First-principles data

Task: estimate the DFT-r2SCAN result for the (0001) surface plane of magnesium zirconium nitride (Mg2Zr3N5) (space group #194).
Answer: adsorption energy of H by r2SCAN -1.13 eV

Task: estimate the DFT-r2SCAN result for Ta3Co2Au3 intermetallic (space group #10).
Answer: bulk modulus 193 GPa

Q: What does r2SCAN+rVV10 give for ordered Tl4Al2SiTe1.5Se5.5 (space group #1)?
A: The shear modulus is 8 GPa and the Young's modulus is 21 GPa.

Q: What does DFT-HSE06 give for sodium strontium tantalum oxide (Na3SrTaO5) (space group #2)?
A: The computed band gap is 5.70 eV.

Q: What does DFT-r2SCAN give for NaTa12Nb4W5TeSe (space group #38)?
A: The volume is 18.1 Å³ per atom.

Task: estimate the DFT-r2SCAN result for copper antimonide (CuSb) (space group #194).
Answer: bulk modulus 91 GPa

Q: What does DFT-HSE06 give for Ca2Nd2Mn2O9 (space group P21/c) (remark: 4f moments left out)?
A: The largest atomic moment is 2.55 μB, the magnetisation is 0.00 T and the lead of parallel spins over the best other order is -9 meV per magnetic atom.

Q: What does DFT-r2SCAN give for the (2 0 1) surface plane of tantalum gallium silicide (Ta3GaSi5) (space group #5)?
A: The surface energy is 2.06 J/m².

Task: estimate the DFT-r2SCAN result for a neutral Al monovacancy in manganese aluminum boride (Mn5Al2B2) (space group #64).
Answer: change of the net moment by a vacancy 0.66 μB

Task: estimate the DFT-r2SCAN result for a neutral O monovacancy in Sr8MgAl3Nb4O24 (space group #221).
Answer: change of the net moment by a vacancy 0.00 μB

Q: What does DFT-r2SCAN give for iron gold silicide (Fe6Au2Si) (space group #139)?
A: The magnetic moment is 0.00 μB per atom.

Q: What does r2SCAN+rVV10 give for the (102) surface of CsRbC2O4 (space group P21/c) (remark: perhaps lowered by a distortion)?
A: The surface energy is 0.30 J/m².

Q: What does DFT-r2SCAN give for LuZrSn intermetallic (space group #129)?
A: The bulk modulus is 82 GPa.

Task: estimate the DFT-r2SCAN result for the (2 0 -1) surface plane of Fe2RhPt2Al intermetallic (space group #10).
Answer: work function 4.92 eV

Q: What does r2SCAN+U give for hafnium tungsten oxide (HfW7O24) (space group #2) (remark: the magnetic order is undecided)?
A: The largest atomic moment is 0.64 μB, the magnetisation is 0.05 T and the lead of parallel spins over the best other order is 0.0 meV per magnetic atom.

Task: estimate the r2SCAN+rVV10 result for strontium indium phosphide (SrIn2P2) (space group #194).
Answer: density 4.83 g/cm³, energy above competing phases -72 meV/atom and cohesive energy 3.65 eV/atom

Q: What does DFT-r2SCAN give for Cs2LiPO4 (space group #62)?
A: The magnetic moment is 0.00 μB per atom.

Q: What does DFT-r2SCAN give for Hf4C2O (space group #12)?
A: The shear modulus is 121 GPa and the Young's modulus is 301 GPa.

Task: estimate the DFT-r2SCAN result for La4Ni13Br (space group R-3m) (remark: the magnetic order is undecided).
Answer: largest atomic moment 0.48 μB, magnetisation 0.09 T, size of the spin polarisation at Fermi level 41 % and lead of parallel spins over the best other order 0.0 meV per magnetic atom

Task: estimate the DFT-r2SCAN result for Hf2TiTa5Au2 (space group Pmma).
Answer: magnetic moment 0.00 μB per atom

Task: estimate the DFT-r2SCAN result for the (0 1 1) surface plane of Y2CoRuGa2 intermetallic (space group #26) (remark: on the first side of (011), with the saddle 0.58 eV below the gas).
Answer: barrier to splitting gaseous N2 in r2SCAN 0.00 eV

Q: What does r2SCAN+rVV10 give for Li6Ag4Cd2In7AsS20 (space group #82)?
A: The formation energy is -0.80 eV per atom.

Q: What does LAK give for interstitial O in titanium arsenide (space group #194) (remark: in a cell of 24 atoms)?
A: The binding energy of one added O atom is 1.29 eV and the volume that one added O atom takes up is 13.5 Å³.

Task: estimate the DFT-r2SCAN result for Ga2Ge2O7 (space group P2/m).
Answer: shear modulus 101 GPa and Young's modulus 258 GPa